formula; space group; system; theory; result
Ti2TaNbC4; P4mm; -; DFT (PBEsol); "frequency of the lowest Γ-point optical mode (negative values denote imaginary frequencies) 144.2 cm⁻¹; ab-plane electron-phonon resistivity at 300 K 15.08 μΩ-cm; phonon-limited resistivity along the c axis at 300 K 29.75 μΩ-cm; λe-ph 0.432; average distance an electron travels between collisions at 300 K 7.002 nm"
CuZnSn2O6; R3, #146; -; DFT (PBEsol); frequency of the lowest Γ-point optical mode (negative values denote imaginary frequencies) 117.5 cm⁻¹
Co2RhAl3; P4/mmm, #123; -; hybrid DFT (HSE06); frequency of the lowest Γ-point optical mode (negative values denote imaginary frequencies) 141.0 cm⁻¹
ScAgCd2; Fm-3m; -; SevenNet-l3i5 (machine-learned potential); frequency of the lowest Γ-point optical mode (negative values denote imaginary frequencies) 88.33 cm⁻¹
Ag2CdTiS2Se2; Fmm2, #42; -; SevenNet-l3i5 (machine-learned potential); frequency of the lowest Γ-point optical mode (negative values denote imaginary frequencies) 38.69 cm⁻¹
Mg2Al2Te4Se; P-3m1; -0.5% uniaxial strain along [1-100]; rVV10; frequency of the lowest Γ-point optical mode (negative values denote imaginary frequencies) 27.58 cm⁻¹
Al5P2As2N; R3m, #160; -; DFT (PBEsol); frequency of the lowest Γ-point optical mode (negative values denote imaginary frequencies) 52.58 cm⁻¹
Sr2CuInO3S; P4/nmm, #129; +0.8% (001) biaxial strain; DFT (PBEsol); frequency of the lowest Γ-point optical mode (negative values denote imaginary frequencies) -70.96 cm⁻¹